Calculated properties

Calculations on the band of the Si-F stretch of F bonded to Si (4 modes per cell) on a-SiO2 (4.1 F/nm²) (cell area 1.5 nm²) with r²SCAN+rVV10 (remark: not checked against measurements; one small patch, and a learned potential made the glass) yield an infrared intensity (per cell, field normal to the surface) of 150 km/mol.
With GGA-PBEsol, we obtain for the band of the antisymmetric C-H stretch of CH3 bonded to N (the higher in wavenumber of 2 such; 3 modes per cell) at the reacting site after the step N-H* + Hf(NEtMe)4 → N-Hf(NEtMe)3* + HNEtMe on Si(100)-(2×1), with one NH2 and one H on each dimer, and every NH2 on the same side of the row (1.2 nm² cell) (remark: not checked against measurements; the product may have lower forms) an infrared intensity (per cell, field normal to the surface) of 4.8 km/mol.